Within SOGGA, the (101̄0) face of Nb₂FeGa₃ [P6₃/mmc] (4.4 Å film) is found to have a D(E) averaged from about 0.2 eV below to about 0.2 eV above EF of 0.726 states/eV per atom, a spin polarisation near the Fermi level of 12.70 % and a max. atomic spin moment ms of 1.526 Bohr magnetons.
Within SG4, a slab model of the (110) surface of Ta₂AuAl (about 8 Å thick, with In for the outermost Al) is found to have a D(E) averaged from about 0.2 eV below to about 0.2 eV above EF of 0.724 states/eV per atom.
The (110) face of Y₄NbN₅ [I4] (5.3 Å film) was studied in r2SCAN+SOC, where its D(E) averaged from about 0.2 eV below to about 0.2 eV above EF equals 0.364 states/eV per atom.
The (110) face of TaCu [P4/nmm] (7.9 Å film) was studied in HSE03, where its D(E) averaged from about 0.2 eV below to about 0.2 eV above EF equals 0.746 states/eV per atom.
Within PBEsol, the (100) face of SnTe₃ [P4/nmm] (6.6 Å film) is found to have a D(E) averaged from about 0.2 eV below to about 0.2 eV above EF of 0.286 states/eV per atom.
Within r2SCAN, the (010) face of Pt₃Pd₂Ga [C2/m] (12.5 Å film) is found to have a D(E) averaged from about 0.2 eV below to about 0.2 eV above EF of 1.068 states/eV per atom.
The (100) surface of Ta2Si [Pnma] (16.8 Å film) was studied in HSE12s, where its D(E) averaged from about 0.2 eV below to about 0.2 eV above EF equals 0.410 states/eV per atom.
The (110) face of V₂MoAu [P4/mmm] (11.0 Å film) was studied in HSE06, where its D(E) averaged from about 0.2 eV below to about 0.2 eV above EF equals 0.795 states/eV per atom.
Within LDA, the (010) face of NiCu₂Sn₄ [C2/m] (10.3 Å film) is found to have a D(E) averaged from about 0.2 eV below to about 0.2 eV above EF of 0.411 states/eV per atom.
The (101̄0) face of MgZr₆Bi₂ [P6̄2m] (6.7 Å film) was studied in r2SCAN+SOC, where its D(E) averaged from about 0.2 eV below to about 0.2 eV above EF equals 1.323 states/eV per atom.
The (001) face of Ta₆Mo₅Co [Immm] (13.5 Å film) was studied in PBEsol, where its D(E) averaged from about 0.2 eV below to about 0.2 eV above EF equals 0.841 states/eV per atom.
The (100) face of LaPt₂Ge [Pnma] (3.8 Å film) was studied in HSE06 (remark: doubtful), where its D(E) averaged from about 0.2 eV below to about 0.2 eV above EF equals 0.456 states/eV per atom.
The (11-20) surface of Po [R-3m] (11.9 Å film) was studied in LDA (remark: doubtful), where its D(E) averaged from about 0.2 eV below to about 0.2 eV above EF equals 0.486 states/eV per atom.
A (110) film of HfAgCuIn (about 14 Å thick, with Au for the outermost Ag) was studied in TM, where its D(E) averaged from about 0.2 eV below to about 0.2 eV above EF equals 0.421 states/eV per atom.
The (110) face of FeCo₂Ni [P4mm] (3.5 Å film) was studied in HISS, where its D(E) averaged from about 0.2 eV below to about 0.2 eV above EF equals 0.137 states/eV per atom, its spin polarisation near the Fermi level equals 99.95 % and its max. atomic spin moment ms equals 3.292 Bohr magnetons.
Within HISS, a (100) film of LaIr2Al2 (about 8 Å thick (on the ordered crystal's own axes), with Ga for the outermost Al) is found to have a D(E) averaged from about 0.2 eV below to about 0.2 eV above EF of 0.437 states/eV per atom.
FePt2Ni [I-4m2] was studied in MS-B86bl, where its D(E) averaged from about 0.2 eV below to about 0.2 eV above EF equals 0.839 states/eV per atom, its average band velocity magnitude at EF equals 2.945 10⁵ m/s, its spin polarisation near the Fermi level equals -50.08 % and its max. atomic spin moment ms equals 3.258 Bohr magnetons.
The (112̄0) face of MoRhCo₂ [P3m1] (8.0 Å film) was studied in PBEsol, where its D(E) averaged from about 0.2 eV below to about 0.2 eV above EF equals 1.318 states/eV per atom, its spin polarisation near the Fermi level equals -27.53 % and its max. atomic spin moment ms equals 1.930 Bohr magnetons.
The (10-10) surface of CaAg2In [P63/mmc] (4.1 Å film) was studied in r2SCAN (remark: doubtful), where its D(E) averaged from about 0.2 eV below to about 0.2 eV above EF equals 0.423 states/eV per atom.
FeCoNi₃ [I4mm] was studied in r2SCAN, where its D(E) averaged from about 0.2 eV below to about 0.2 eV above EF equals 0.893 states/eV per atom, its spin polarisation near the Fermi level equals -70.62 % and its max. atomic spin moment ms equals 2.944 Bohr magnetons.
The (112̄0) face of V₂GaC [R3̄m] (5.8 Å film) was studied in PBEsol, where its D(E) averaged from about 0.2 eV below to about 0.2 eV above EF equals 0.718 states/eV per atom.
The (100) face of YPt₂GaSi [P4/nmm] (6.2 Å film) was studied in r2SCAN, where its D(E) averaged from about 0.2 eV below to about 0.2 eV above EF equals 0.597 states/eV per atom.
Sc₂AgGa₂ [P4/mbm] was studied in optB88-vdW, where its D(E) averaged from about 0.2 eV below to about 0.2 eV above EF equals 0.684 states/eV per atom.
Within r2SCAN, the (010) face of CoNiAs [Pnma] (3.5 Å film) is found to have a D(E) averaged from about 0.2 eV below to about 0.2 eV above EF of 0.790 states/eV per atom, a spin polarisation near the Fermi level of -17.54 % and a max. atomic spin moment ms of 1.780 Bohr magnetons.